FeScSb (P63mc, No. 186), collinear AFM, moments changing sign from one (11-20) plane to the next; PBEsol; density 6.935 g/cm³; mean distance to the nearest neighbour 2.620 Å
In4LiCo2Ti4 (P2/m, No. 10); PBEsol+DMFT; largest lasting moment of a d shell in the paramagnet 0.187 μB; largest instantaneous moment of a d shell 1.656 μB; mass enhancement of the quasiparticles 1.221
Zr4C2AsO (R-3m, No. 166); SG4; volume 14.1 Å³/atom
xenon (P63/mmc, No. 194); rVV10; elastic constant C13 3.05 GPa; elastic constant C33 12.33 GPa; elastic constant C44 2.73 GPa; Poisson's ratio (Hill average) 0.281
strontium nickelate (P63mc, No. 186), (11-20) in-plane biaxial strain of -2.25%; PBEsol; volume 11.5 Å³/atom
MgZnSSe (R3m), -2% biaxial strain in the (10-10) plane; AM05; energy relative to the unstrained cell 5.362 meV/atom; mean in-plane stress, positive in tension -1.879 GPa
Ti2InYO7 (Imma, No. 74); PET-OMat-S (machine-learned potential); bulk modulus 180 GPa
MgRb2F2I2 (I4/mmm, No. 139); PBEsol; volume 26.0 Å³/atom
Sn3Pb3S4Se2 (P3m1, No. 156); PBEsol; shear modulus (Hill average) 32.09 GPa; Young's modulus (Hill average) 81.33 GPa; elastic constant C11 99.10 GPa; elastic constant C12 30.06 GPa; elastic constant C13 45.61 GPa; elastic constant C33 83.38 GPa
SrNiCuZn (R3m); r2SCAN; energy of formation -0.17 eV/atom
MnNi2Sb (P4/mmm, No. 123); PET-OMat-S (machine-learned potential); energy relative to the Fm-3m order 113.0 meV/atom
SiBi4Se7 (P-3m1, No. 164); BEEF-vdW; energy of formation -0.29 eV/atom